Calculated properties

When the removal of one surface atom as H2O(g) on w-ZnO(10-10) (wurtzite) following HF adsorption on the clean surface to θ = 3.0 nm⁻² (1.34 nm² supercell) is calculated with HSE06//r2SCAN+rVV10 (remark: not checked against measurements; an upper bound), the energy of removal at the most favourable site found, using surface ligands where any are needed is 1.63 eV.

When the removal of one surface atom as HfCl4(g) on rearranged m-HfO2(001) slab with HCl adsorbed on the bare surface at an areal density of 5.7 nm⁻² (1.05 nm² supercell) is calculated with rev-vdW-DF2//r2SCAN+rVV10 (remark: not checked against measurements; a rebuilt layer, which a real surface needn't reach; an upper bound), the energy of removal at the most favourable site found, using surface ligands where any are needed is 3.61 eV.

When the removal of one surface atom as IrBr3(g) on clean Ir(111) surface after uptake of 3.9 Br atoms/nm² (0.76 nm² supercell) is calculated with r2SCAN+rVV10 (remark: not checked against measurements; an upper bound), the energy of removal at the most favourable site found, using surface ligands where any are needed is 9.01 eV.

When the removal of one surface atom as WF6(g) on clean W(110) surface after uptake of 10.6 F atoms/nm² (0.85 nm² supercell) is calculated with RPBE//r2SCAN+rVV10 (remark: not checked against measurements; an upper bound), the energy of removal at the most favourable site found, using surface ligands where any are needed is 3.64 eV.

We ran r2SCAN+rVV10 on the removal of one surface atom as H2O(g) on rearranged hydroxylated h-La2O3(0001) (OH-terminated) + 5.0 adsorbed HF/nm² (1.20 nm² supercell) (remark: not checked against measurements; a rebuilt layer, which a real surface needn't reach; an upper bound) and found that its energy of removal at the most favourable site found, using surface ligands where any are needed is 1.41 eV.

We ran HSE06//r2SCAN+rVV10 on the removal of one surface atom as SiF4(g) on Si(111), with one H on each top Si atom, after replacing 7.8 H per nm² by F (1.15 nm² cell) (remark: not checked against measurements; an upper bound) and found that its energy of removal at the most favourable site found, using surface ligands where any are needed is 4.84 eV.

When the removal of one surface atom as H2O(g) on hydroxylated α-Al2O3(0001), with 15.3 bridging OH per nm², after adsorbing 4.4 HF per nm² (1.37 nm² cell) is calculated with rev-vdW-DF2//r2SCAN+rVV10 (remark: not checked against measurements; a rebuilt layer, which a real surface needn't reach; an upper bound), the energy of removal at the most favourable site found, using surface ligands where any are needed is 0.69 eV.

When the removal of one surface atom as InBr3(g) on initially clean amorphous InGaZnO4 with 6.0 O atoms per nm² each replaced by 2 Br (1.16 nm² supercell) is calculated with r2SCAN+rVV10 (remark: not checked against measurements; a rebuilt layer, which a real surface needn't reach; an upper bound; one patch of a glass that a learned potential made), the energy of removal at the most favourable site found, using surface ligands where any are needed is 3.49 eV.

We ran r2SCAN+rVV10 on the removal of one surface atom as CuBr2(g) on clean Cu(110) surface after uptake of 16.7 Br atoms/nm² (0.72 nm² supercell) (remark: not checked against measurements; a rebuilt layer, which a real surface needn't reach; an upper bound; r2SCAN+rVV10's magnetism here may be an artefact) and found that its energy of removal at the most favourable site found, using surface ligands where any are needed is 2.04 eV.

When the removal of one surface atom as MoCl5(g) on clean Mo(100) surface after uptake of 10.1 Cl atoms/nm² (0.79 nm² supercell) is calculated with RPBE//r2SCAN+rVV10 (remark: not checked against measurements; an upper bound; r2SCAN+rVV10's magnetism here may be an artefact), the energy of removal at the most favourable site found, using surface ligands where any are needed is 5.36 eV.

We ran rev-vdW-DF2//r2SCAN+rVV10 on the removal of one surface atom as Al(g) on clean Al(111) surface after uptake of 4.8 N atoms/nm² (0.83 nm² supercell) (remark: not checked against measurements; a rebuilt layer, which a real surface needn't reach; an upper bound) and found that its energy of removal at the most favourable site found, using surface ligands where any are needed is 3.95 eV.

When the removal of one surface atom as Ru(g) on clean Ru(0001) surface after uptake of 4.0 N atoms/nm² (0.76 nm² supercell) is calculated with RPBE//r2SCAN+rVV10 (remark: not checked against measurements; an upper bound), the energy of removal at the most favourable site found, using surface ligands where any are needed is 7.86 eV.

We ran RPBE//r2SCAN+rVV10 on the removal of one surface atom as GeF2(g) on initially unpassivated, dimerized germanium (100) in the buckled p(2×2) structure, after adsorbing 1.6 fluorine atoms per nm² (1.28 nm² supercell) (remark: not checked against measurements; an upper bound) and found that its energy of removal at the most favourable site found, using surface ligands where any are needed is 1.86 eV.

When the removal of one surface atom as SiF4(g) on NH2/NH-terminated a-Si3N4 after NH2 → F exchange at 3.4 sites/nm² (rearranged structure) (1.16 nm² supercell) is calculated with r2SCAN+rVV10 (remark: not checked against measurements; an upper bound; one patch of a glass that a learned potential made), the energy of removal at the most favourable site found, using surface ligands where any are needed is 10.63 eV.

When the removal of one surface atom as AuBr2(g) on clean Au(100) surface after uptake of 17.8 Br atoms/nm² (1.34 nm² supercell) is calculated with RPBE//r2SCAN+rVV10 (remark: not checked against measurements; a rebuilt layer, which a real surface needn't reach; an upper bound), the energy of removal at the most favourable site found, using surface ligands where any are needed is -1.28 eV.

When the removal of one surface atom as CF4(g) on initially bare diamond(100), with symmetric dimers (2×1), after adsorbing 19.8 F per nm² (1.01 nm² cell) is calculated with rev-vdW-DF2//r2SCAN+rVV10 (remark: not checked against measurements; a rebuilt layer, which a real surface needn't reach; an upper bound; its electronic state is in doubt; r2SCAN+rVV10's magnetism here may be an artefact; this coverage is unstable against its neighbours, or a lower structure was missed), the energy of removal at the most favourable site found, using surface ligands where any are needed is -0.82 eV.

When the removal of one surface atom as Pt(g) on clean Pt(111) surface after uptake of 1.2 Br atoms/nm² (0.80 nm² supercell) is calculated with r2SCAN+rVV10 (remark: not checked against measurements; an upper bound; r2SCAN+rVV10's magnetism here may be an artefact), the energy of removal at the most favourable site found, using surface ligands where any are needed is 6.98 eV.

When the removal of one surface atom as GaF3(g) on reconstructed fluorinated (010) surface of β-Ga2O3, with F in terminal and bridging sites, following adsorption of 4.4 HF per nm² (1.37 nm² supercell) is calculated with r2SCAN+rVV10 (remark: not checked against measurements; a rebuilt layer, which a real surface needn't reach; an upper bound), the energy of removal at the most favourable site found, using surface ligands where any are needed is 3.16 eV.

When the removal of one surface atom as H2O(g) on initially bare bixbyite In2O3(111), after adsorbing 13.5 H per nm² (1.78 nm² cell) is calculated with rev-vdW-DF2//r2SCAN+rVV10 (remark: not checked against measurements; a rebuilt layer, which a real surface needn't reach; an upper bound; electrons probably enter the slab's conduction band, so it's sensitive to the cell and method), the energy of removal at the most favourable site found, using surface ligands where any are needed is 1.12 eV.

When the removal of one surface atom as TiCl(g) on initially bare TiN(100), after replacing 1.4 N per nm² by 3 Cl each (0.71 nm² cell) is calculated with RPBE//r2SCAN+rVV10 (remark: not checked against measurements; an upper bound), the energy of removal at the most favourable site found, using surface ligands where any are needed is 6.39 eV.

We ran rev-vdW-DF2//r2SCAN+rVV10 on the removal of one surface atom as NH3(g) on AlN(10-10), with one OH on each top Al and one H on each top N, after adsorbing 6.5 HCl per nm² (0.93 nm² cell) (remark: not checked against measurements; a rebuilt layer, which a real surface needn't reach; an upper bound; the starting surface has a lower form) and found that its energy of removal at the most favourable site found, using surface ligands where any are needed is 1.66 eV.

We ran RPBE//r2SCAN+rVV10 on the removal of one surface atom as RuBr4(g) on Br adsorbed on clean RuAl(110), coverage 12.0 nm⁻² (1.00 nm² supercell) (remark: not checked against measurements; a rebuilt layer, which a real surface needn't reach; an upper bound; r2SCAN+rVV10's magnetism here may be an artefact) and found that its energy of removal at the most favourable site found, using surface ligands where any are needed is 2.65 eV.

We ran RPBE//r2SCAN+rVV10 on the removal of one surface atom as GeBr4(g) on initially bare Si0.5Ge0.5(100), with buckled dimers (p(2×2)), after adsorbing 9.8 Br per nm² (1.23 nm² cell) (remark: not checked against measurements; a rebuilt layer, which a real surface needn't reach; an upper bound; one random arrangement of the alloy) and found that its energy of removal at the most favourable site found, using surface ligands where any are needed is 0.28 eV.

When the removal of one surface atom as H2O(g) on 6.0 HF/nm² adsorbed on hydroxylated monoclinic ZrO2(-111) with an initial bridging-OH coverage of 4.5 nm⁻² (1.33 nm² supercell) is calculated with r2SCAN+rVV10 (remark: not checked against measurements; a rebuilt layer, which a real surface needn't reach; an upper bound), the energy of removal at the most favourable site found, using surface ligands where any are needed is 1.07 eV.

When the removal of one surface atom as TaCl(g) on Cl-adsorbed cubic TaN(100) (θ = 7.8 Cl/nm², initially adsorbate-free surface) (0.77 nm² supercell) is calculated with r2SCAN+rVV10 (remark: not checked against measurements; an upper bound; r2SCAN+rVV10's magnetism here may be an artefact; the starting surface has a lower form), the energy of removal at the most favourable site found, using surface ligands where any are needed is 7.90 eV.

When the removal of one surface atom as GaF3(g) on GaN(0001) with 75% of the surface Ga atoms terminated by OH and 25% by H2O, after replacement of 2.9 OH/nm² with F (1.05 nm² supercell) is calculated with RPBE//r2SCAN+rVV10 (remark: not checked against measurements; an upper bound; the polar slab has an unscreened field; the starting surface has a lower form), the energy of removal at the most favourable site found, using surface ligands where any are needed is 5.57 eV.

When the removal of one surface atom as AlCl3(g) on initially bare NiAl(110), after adsorbing 17.3 Cl per nm² (0.92 nm² cell) is calculated with rev-vdW-DF2//r2SCAN+rVV10 (remark: not checked against measurements; a rebuilt layer, which a real surface needn't reach; an upper bound; r2SCAN+rVV10's magnetism here may be an artefact), the energy of removal at the most favourable site found, using surface ligands where any are needed is 0.66 eV.

We ran rev-vdW-DF2//r2SCAN+rVV10 on the removal of one surface atom as PCl3(g) on Cl adsorbed on clean InP(110), coverage 8.2 nm⁻² (1.47 nm² supercell) (remark: not checked against measurements; a rebuilt layer, which a real surface needn't reach; an upper bound) and found that its energy of removal at the most favourable site found, using surface ligands where any are needed is 1.72 eV.